First-principles data

According to DFT-HSE06, zinc on the molybdenum site in 3R-molybdenum disulfide (space group R3m) has a r_min(Zn–S), charge state q = 0 of 2.46 Å, a Δr(Zn) from the lattice site, q = 0 of 0.06 Å, a r_min(Zn–S), charge state q = -1 of 2.46 Å, a Δr(Zn) from the lattice site, q = -1 of 0.03 Å, a r_min(Zn–S), charge state q = -2 of 2.46 Å and a Δr(Zn) from the lattice site, q = -2 of 0.05 Å.